Computed values

triclinic C₁₂H₁₂F₄O₈Zn (101) surface (P1̄), outermost layer H (out of HF), subsurface H, half a plane of H₂C₂O₂, F (out of HF) and H₂CF | r²SCAN+rVV10 | computed forbidden gap width at the crystal surface 3.42 eV
monoclinic YKGeS₄ (101̄) surface (P2₁), outermost layer Y, subsurface S | r²SCAN+rVV10 | computed forbidden gap width at the crystal surface 2.44 eV
krauskopfite (BaSi₂O₄(OH)₂·2H₂O), (100) face, outermost layer H, subsurface half a plane of O₂H₂ and OH | DFT (r2SCAN) | computed forbidden gap width at the crystal surface 5.55 eV
cubic SnCs₂I₆ (331) surface (Fm3̄m), outermost layer 2 I (out of CsI₃), subsurface CsI (out of CsI₃) and Sn | r²SCAN+rVV10 | computed forbidden gap width at the crystal surface 0.26 eV